First-principles data

AM05 predicts that PdAg3 (1 1 1) (space group Pm-3m) (11.8 Å slab) (remark: doubtful: it includes the strain energy of another functional's geometry) has a γ_surf of 1.04 J/m².

PET-OMat-S (machine-learned potential) gives CuPt (1 1 0) (space group P4mm) (5.8 Å slab) a γ_surf of 1.83 J/m².

DFT-r2SCAN gives the (0001) surface of corundum-type In2O3 (space group R-3c) (7.3 Å film) (remark: doubtful: it includes the strain energy of another functional's geometry) a γ_surf of 1.31 J/m².

DFT-PBE predicts that LiMgP (10-10) (space group P-62m) (5.7 Å slab) has a γ_surf of 0.92 J/m².

SevenNet-l3i5 (machine-learned potential) predicts that C14 Fe2Nb (10-10) (8.1 Å slab) has a γ_surf of 1.84 J/m².

WC gives the (110) surface of Nb2Cr2CN (space group P4mm) (8.6 Å film) (remark: doubtful: it includes the strain energy of another functional's geometry) a γ_surf of 2.24 J/m².

PET-OMat-S (machine-learned potential) predicts that Al4Sr (1 0 0) (space group I4/mmm) (11.0 Å slab) has a γ_surf of 0.75 J/m².

DFT-PBE gives rutile tungsten dioxide (1 0 0) (space group P4_2/mnm) (12.5 Å slab) a γ_surf of 1.46 J/m².

PET-MAD-S 1.6 (machine-learned potential) gives the (110) surface of SnGeTe2 (space group P4/mmm) (6.1 Å film) a γ_surf of 0.12 J/m².

As measured, the (110) surface of GaAs (F-43m) has a surface energy of 0.76 J/m² ((110) face, fracture surface energy). SevenNet-l3i5 (machine-learned potential) predicts that zinc-blende gallium arsenide (1 1 0) (space group F-43m) (12.2 Å slab) has a γ_surf of 0.54 J/m².

revPBE predicts that the (0 1 0) facet of lutetium tantalate (LuTaO4) (space group Pc) (5.0 Å slab) (remark: doubtful: it includes the strain energy of another functional's geometry) has a γ_surf of 0.31 J/m².

MACE-MPA-0 (machine-learned potential) gives TlNi2S2 (1 0 1) (space group I4/mmm) (10.7 Å slab) a γ_surf of 0.15 J/m².

DFT-PBE predicts that AlGaCu2O4 (11-20) (space group P-3m1) (5.9 Å slab) has a γ_surf of 0.94 J/m².

DFT-r2SCAN gives CoVSi (0 1 0) (space group Pnma) (3.5 Å slab) (remark: doubtful: it includes the strain energy of another functional's geometry) a γ_surf of 2.70 J/m².

PET-OMAD-S (machine-learned potential) gives Zr2Hf2CN3 (11-20) (space group R3m) (6.4 Å slab) a γ_surf of 3.02 J/m².

DFT-PBEsol gives NbTaLi2O6 (11-20) (space group R-3) (7.7 Å slab) a γ_surf of 1.24 J/m².

revPBE predicts that delta-titanium nitride (0 0 1) (8.5 Å slab) (remark: doubtful: it includes the strain energy of another functional's geometry) has a γ_surf of 1.12 J/m².

PET-MAD-S 1.6 (machine-learned potential) gives NbTa2N3 (10-10) (space group P-62m) (18.0 Å slab) a γ_surf of 3.26 J/m².

DFT-PBEsol gives FeCrAs2 (0 1 0) (space group Pmc2_1) (18.1 Å slab) a γ_surf of 2.00 J/m².

MACE-MPA-0 (machine-learned potential) gives the (11-20) surface of Cd2SSe (space group R3m) (4.3 Å film) a γ_surf of 0.22 J/m².

Experiment gives SiO2 (quartz, P3121) a mean surface energy of 0.78 J/m² (powder). DFT-r2SCAN predicts that the (0001) surface of α-quartz SiO2 (space group P3221) (5.5 Å film) (remark: doubtful: it includes the strain energy of another functional's geometry) has a γ_surf of 2.56 J/m².

As measured, Si3N4 (phase not stated) has a mean surface energy of 1.8 J/m² (clean powder). PBE+D3 gives beta-silicon nitride (0001) (space group P6_3/m) (4.4 Å slab) (remark: doubtful: it includes the strain energy of another functional's geometry) a γ_surf of 3.03 J/m².

DFT (LDA) gives Mo2CSi (1 0 0) (space group Pmn2_1) (4.5 Å slab) (remark: doubtful: it includes the strain energy of another functional's geometry) a γ_surf of 3.10 J/m².

DFT-PBEsol gives the (110) surface of BeFeNiSi (space group F-43m) (9.5 Å film) (remark: doubtful) a γ_surf of 2.42 J/m².